We ran r2SCAN on a neutral Cu vacancy defect (site 1 of 2) in tetragonal Zr<sub>4</sub>FeCu<sub>3</sub> in P4/mmm (32-atom simulation cell) and found that its mean outward shift of the defect site's first shell of neighbours is -0.057 Å and its largest shift of a host atom is 0.136 Å.